Calculations on the (001) surface of In3Te [Pnma] (12.9 Å film) with LDA (remark: doubtful) yield a density of states within about 0.2 eV of the Fermi level of 0.381 states/eV per atom. With r²SCAN+rVV10, we obtain for GeBi2Se4 [#160] a calculated smallest direct gap of 0.400 eV.